Simulation summary

Hf4Sb2AsP (P-3m1, No. 164)
functional: PBEsol
remark: doubtful
density of states within about 0.4 eV of the Fermi level: 0.247 states/eV per atom

MoNb2TaS8 (Pmm2, No. 25)
functional: HISS+SOC
density of states within about 0.4 eV of the Fermi level: 0.338 states/eV per atom

ZrNbTa2Ge2 (P4mm)
functional: PBEsol
density of states within about 0.4 eV of the Fermi level: 0.464 states/eV per atom

Hf3Si2 (P4/mbm)
functional: r2SCAN-L
density of states within about 0.4 eV of the Fermi level: 0.647 states/eV per atom

AgAu4 (I4/mmm, No. 139), neutral vacancy on the gold sublattice (V_Au) (next to 12 Au), supercell size: 25 atoms
functional: r2SCAN+SOC
density of states within about 0.4 eV of the Fermi level: 0.262 states/eV per atom

La2Ni4AgP3 (P-4m2), neutral La vacancy, 30-atom cell
functional: r2SCAN
density of states within about 0.4 eV of the Fermi level: 0.556 states/eV per atom

Ga3InN2Sb2 (R3m, No. 160), neutral vacancy on the gallium sublattice (V_Ga) (next to 4 Sb), supercell size: 32 atoms
functional: r2SCAN
density of states within about 0.4 eV of the Fermi level: 0.178 states/eV per atom

RhSr3N3 (P63/m, No. 176)
functional: OFR2
density of states within about 0.4 eV of the Fermi level: 0.610 states/eV per atom

ZrMgSb2 (P-3m1, No. 164)
functional: r2SCAN
density of states within about 0.4 eV of the Fermi level: 0.304 states/eV per atom

Ga4PtRu2 (I4/mmm, No. 139), neutral helium interstitial defect (He_i), supercell size: 28 atoms
functional: r2SCAN-L
density of states within about 0.4 eV of the Fermi level: 0.402 states/eV per atom

IrFe7 (I4/mmm, No. 139), neutral vacancy on the iridium sublattice (V_Ir), supercell size: 32 atoms
functional: MS0
density of states within about 0.4 eV of the Fermi level: 0.826 states/eV per atom
spin polarisation near the Fermi level: -11.52 %
net spin moment of the cell: 75.39 μB
largest spin moment on one atom: 2.785 μB

Hf8C3N4 (C2/m, No. 12), tin incorporated on the hafnium sublattice (Sn_Hf) (next to 1 C and 4 N), 1 out of 16
functional: rMS-RPBEl
density of states within about 0.4 eV of the Fermi level: 0.269 states/eV per atom

Sn2YCa (P4/mmm, No. 123), arsenic incorporated on the tin sublattice (As_Sn), 1 out of 16
functional: r2SCAN-L
density of states within about 0.4 eV of the Fermi level: 0.593 states/eV per atom

VF3 (vanadium(III) fluoride) (Pm-3m, No. 221)
functional: r2SCAN
density of states within about 0.4 eV of the Fermi level: 0.608 states/eV per atom
spin polarisation near the Fermi level: 100 %
largest spin moment on one atom: 1.660 μB

6R-tantalum disulfide, germanium incorporated on the sulfur sublattice (Ge_S) (site 3 of 4), 1 out of 16
functional: r2SCAN+D3(BJ)+SOC
density of states within about 0.4 eV of the Fermi level: 0.472 states/eV per atom

InAg2AuCa4 (R-3m, No. 166), lanthanum incorporated on the calcium sublattice (La_Ca) (14-fold site), 1 out of 16
functional: SG4
density of states within about 0.4 eV of the Fermi level: 0.608 states/eV per atom